Simulation summary

| Compound | Symmetry | System | Method | Distance from the C atom to its nearest neighbour, Se (charge +1) [Å] | Distance from the C atom to its nearest neighbour, Se (charge -1) [Å] |
|---|---|---|---|---|---|
| γ-indium(II) selenide | R3m | Cᵢ | HSE06 | 1.76 | 1.85 |